Simulation summary

CsVTe3 (C2221); vdW-DF-cx; DOS within ~0.2 eV of EF: 0.273 states/eV per atom